DFT results

reduced-density amorphous InGaZnO4 (ρ = 4.75 g cm⁻³), O atom (bonded to 3 In; 3.95 Å from the defect) at an O vacancy (charge 0; the missing O was bonded to 2 In and 1 Ga; nearest metals Ga at 1.9 Å, In at 1.9 Å, In at 2.4 Å, Zn at 3.3 Å and Zn at 3.4 Å) / LAK on r2SCAN geometries (remark: such values missed their lab check; a learned potential made the glass; the structure isn't a minimum in HSE06) / C_Q(¹⁷O) 4.86 MHz